DFT results

unsupported (101) nanosheet comprising 8 cationic layers of orthorhombic Pca21-Hf0.5Zr0.5O2, polar c axis, alternate Hf and Zr layers, under +1.5% biaxial strain, OH⁻/H⁺ capping, 1 of each per 38 Å² cell, OH⁻ on the positive face and H⁺ on the negative face by HSE06 on r2SCAN+rVV10 geometries (remark: not checked against measurements) → surface energy γ (mean of both faces, relative to the equally strained crystal and free H2O at 0 K) 1.2 J/m2, energy with respect to strain-free monoclinic bulk (P21/c) and isolated H2O molecules at 0 K 428.4 meV per cation, excess energy of the equally strained parent bulk over the zero-strain bulk monoclinic polymorph (P21/c) 83.5 meV per cation